First-principles data

| Formula | Space group | System | Theory | Result |
|---|---|---|---|---|
| Li$_{2}$SbNbO$_{6}$ | R$\bar{3}$, No. 148 | neutral Li vacancy defect, cell size N$_{atoms}$ = 40 | PBEsol | net spin magnetic moment per cell 1 μB; maximum local spin moment 0.101 μB |
| Rb$_{2}$PtC$_{2}$ | P$\bar{3}$m1, No. 164 | (11$\bar{2}$0)-oriented surface, thickness t = 11.0 Å | r2SCAN | electron affinity 1.00 eV |
| Cs$_{3}$CdPb$_{2}$F$_{9}$ | P$\bar{3}$m1, No. 164 | - | PW91 | E$_{form}$ -2.67 eV/atom |
| Ge3Si5 | P3m1 | Al substituting for Ge (site 3 of 3), 1 in 12 | PBEsol | cell length a 3.882 Å; c 12.87 Å; average bond length at the dopant site (4 nearest neighbors) 2.425 Å; change in cell volume per atom 0.335 % |
| NaCu$_{4}$S$_{3}$O | P3m1, No. 156 | - | MACE-MPA-0 (machine-learned potential) | volume per atom 16.1 Å³ per atom |
| Hf$_{2}$CN | P4/mmm, No. 123 | - | SevenNet-0 (machine-learned potential) | Hill-averaged shear modulus G$_{H}$ 129.8 GPa; E$_{VRH}$ 333.0 GPa; excess enthalpy over a mechanical mixture of Fm$\bar{3}$m HfC and Fm$\bar{3}$m HfN -58.03 meV/atom; isotropic Poisson ratio (VRH) 0.283; longitudinal wave speed c$_{L}$ in a polycrystal 5.712 km s⁻¹; isotropic aggregate V$_{S}$ 3.143 km s⁻¹ |
| NiAs-type CrTe | P63/mmc | (10-10) surface, 14.3 Å film | PBE | workfunction 4.50 eV |
| karrooite (MgTi$_{2}$O$_{5}$) | Cmcm, No. 63 | (001)-oriented surface, thickness t = 10.1 Å | PBE | surface energy 1.06 J m-2 |
| SnZrF6 | P2/c | sheet, 2 layers | rev-vdW-DF2 | directionally averaged hole effective mass (harmonic mean) 2.305 m₀ |
| Sn$_{2}$CGe | R3m, No. 160 | (11$\bar{2}$0)-oriented surface, thickness t = 5.8 Å | PBEsol | surface energy 0.42 J m-2 |
| TiSi$_{2}$ | - | film, in (001) orientation,, ~9 Å thick, outermost Ti replaced by Zr | PBEsol | near-Fermi-level density of states (DOS, window half-width ≈ 0.2 eV) 0.618 states/eV per atom |
| Ba2Mg3HfZrCo2 | Pm | - | PBEsol | calculated electronic band gap 0.00 eV |